Calculated properties

- YZn12 in C2/m, Mg-for-Zn substitution (site 3 of 3), 1 in 24: DFT (r2SCAN) length of lattice vector a 10.15 angstrom, b-axis lattice constant 8.843 angstrom, cell length c 5.148 angstrom, average distance from the dopant site to its 10 nearest neighbors 2.740 angstrom, per-atom volume change ΔV/V0 1.630 %
- RuIr2NiAl4 in P4mm: DFT (r2SCAN) length of lattice vector a 2.981 angstrom, cell length c 11.67 angstrom
- BaCuCrTe3 in P21/m: DFT (r2SCAN) length of lattice vector a 8.757 angstrom, b-axis lattice constant 4.260 angstrom, cell length c 9.644 angstrom, density 6.101 g/cm^3, nearest-neighbor distance averaged over all atoms 2.820 angstrom, lattice angle β of the conventional cell 105.9 deg
- Ti2STe3 in Pm, Sb substituting for Te (site 2 of 3), 1 in 12: r2SCAN+D3(BJ) length of lattice vector a 6.377 angstrom, b-axis lattice constant 3.657 angstrom, cell length c 6.457 angstrom, average distance from the dopant site to its 3 nearest neighbors 2.744 angstrom, per-atom volume change ΔV/V0 -1.610 %
- Mg2In4Ga in P1, Zn substituting for In (site 8 of 8), 1 in 16: DFT (r2SCAN) length of lattice vector a 6.420 angstrom, b-axis lattice constant 6.998 angstrom, cell length c 7.827 angstrom, average distance from the dopant site to its 12 nearest neighbors 3.102 angstrom, per-atom volume change ΔV/V0 -1.720 %
- CaIn2SnTe4 in P2/m, Pb-for-In substitution (site 2 of 2), 1 in 8: DFT (r2SCAN) length of lattice vector a 7.753 angstrom, b-axis lattice constant 4.441 angstrom, cell length c 7.842 angstrom, average distance from the dopant site to its 6 nearest neighbors 3.222 angstrom, per-atom volume change ΔV/V0 1.016 %
- MgVO2 in C2/m: DFT (r2SCAN) length of lattice vector a 5.067 angstrom, b-axis lattice constant 3.023 angstrom, cell length c 5.289 angstrom
- Ag3ZnAl6 in P-3m1: DFT (PBEsol) length of lattice vector a 2.931 angstrom, cell length c 21.67 angstrom, density 5.674 g/cm^3, nearest-neighbor distance averaged over all atoms 2.737 angstrom, minimum atomic pair distance r_min 2.709 angstrom